Calculated properties

Sn-doped monoclinic Hf0.5Zr0.5O2 (P21/c) with 37.5% of cation sites substituted, σ = 0, single SQS configuration, Sn12Hf10Zr10O64; r2SCAN+rVV10 (remark: not checked against measurements; the monoclinic phase is strongly distorted); calculated band-gap energy (counting any defect levels): 3.8 eV
zinc blende Al0.75Sc0.25N with B on 8.33% of the cation sites, stress-free, one quasi-random Al32Sc12B4N48 cell; DFT (r2SCAN) (remark: the same calculation in HSE06 missed its lab check); calculated band-gap energy (counting any defect levels): 2.4 eV
polar Pca2₁ phase of Hf0.5Zr0.5O2 with 3.12 cat.% Sc and 3.12 cat.% Ta, σ = 0, single SQS configuration, Hf15Zr15ScTaO64; DFT (PBEsol) (remark: not checked against measurements); calculated band-gap energy (counting any defect levels): 3.7 eV
h-BN-like GaN with 16.7% Sc substitution on the cation sublattice, layers constrained to be planar, σ = 0, single SQS configuration, Ga40Sc8N48; r2SCAN+rVV10 (remark: the same calculation in HSE06 missed its lab check); calculated band-gap energy (counting any defect levels): 2.0 eV
P42/nmc-phase HfO2 whose cation sites are 3.12% Sr and whose O sites are 1.56% vacant, the vacancies compensating the dopant, in-plane cell vectors of the polar phase's (001) plane scaled by -2% biaxial strain, own orientation of lowest energy, one special quasi-random Hf31SrO63 cell; HSE06 on r2SCAN+rVV10 geometries (remark: not checked against measurements; the tetragonal cell is distorted, and is tetragonal only on average); calculated band-gap energy (counting any defect levels): 6.0 eV
Ce-doped monoclinic ZrO2 (P21/c) with 6.25% of cation sites substituted, in-plane cell vectors of the polar phase's (111) plane scaled by +1% biaxial strain, own orientation of lowest energy, one special quasi-random Zr30Ce2O64 cell; HSE06 on r2SCAN+rVV10 geometries (remark: not checked against measurements); calculated band-gap energy (counting any defect levels): 4.3 eV
Fe-doped monoclinic Hf0.5Zr0.5O2 (P21/c) with Fe on 18.8% of cation sites and charge-compensating vacancies on 4.69% of O sites, σ = 0, single SQS configuration, Hf13Zr13Fe6O61; DFT (r2SCAN) (remark: not checked against measurements; an electronic state is unsure); calculated band-gap energy (counting any defect levels): 1.5 eV
monoclinic (P21/c) ZrO2 with La on 12.5% of the cation sites, Ti on 6.25% of the cation sites and compensating vacancies on 3.12% of the O sites, stress-free, one quasi-random Zr26La4Ti2O62 cell; hybrid DFT (HSE06) (remark: not checked against measurements); calculated band-gap energy (counting any defect levels): 4.7 eV
antipolar orthorhombic ZrO2 (Pbca) with 12.5 cat.% Al, 6.25 cat.% Si and charge-compensating oxygen vacancies (3.12% of O sites), σ = 0, single SQS configuration, Zr26Al4Si2O62; DFT (PBEsol) (remark: not checked against measurements); calculated band-gap energy (counting any defect levels): 3.4 eV
t-phase ZrO2 (P42/nmc) doped with 6.25% Y (cation-site basis) and 3.12% F (anion-site basis), σ = 0, single SQS configuration, Zr30Y2O62F2; HSE06 on r2SCAN+rVV10 geometries (remark: not checked against measurements); calculated band-gap energy (counting any defect levels): 5.7 eV
P42/nmc-phase HfO2 whose cation sites are 12.5% La and whose O sites are 3.12% vacant, the vacancies compensating the dopant, σ = 0, single SQS configuration, Hf28La4O62; hybrid DFT (HSE06) (remark: not checked against measurements; the tetragonal cell is distorted, and is tetragonal only on average; nearer to cubic than to tetragonal); calculated band-gap energy (counting any defect levels): 5.6 eV
SrTiO3 (perovskite), (111) film coherently strained to SrMoO3, space group Cc; DFT (PBEsol) (remark: not checked against measurements; functionals give different space groups); calculated band-gap energy: 2.1 eV
wurtzite AlN with La on 33.3% of the cation sites, (0001) film at -1% biaxial strain, one quasi-random Al32La16N48 cell; HSE06 on r2SCAN+rVV10 geometries (remark: this method missed its lab check); calculated band-gap energy (counting any defect levels): 3.0 eV
layered hexagonal (held flat) GaN with Sc on 16.7% of the cation sites, with the dopants filling adjacent basal planes in turn, stress-free, Ga40Sc8N48 cell; r2SCAN+rVV10 (remark: the same calculation in HSE06 missed its lab check); calculated band-gap energy (counting any defect levels): 1.7 eV
monoclinic HfO2 (P21/c) containing P substituents at 12.5% of cation sites, with charge neutrality kept by cation vacancies at 3.12% of cation sites, σ = 0, single SQS configuration, Hf27P4O64; HSE06 on r2SCAN+rVV10 geometries (remark: not checked against measurements); calculated band-gap energy (counting any defect levels): 5.5 eV
wurtzite AlN with Mg on 8.33% of the cation sites and Ti on 8.33% of the cation sites, (0001) film at +1% biaxial strain, one quasi-random Al40Mg4Ti4N48 cell; DFT (r2SCAN) (remark: the same calculation in HSE06 missed its lab check); calculated band-gap energy (counting any defect levels): 2.2 eV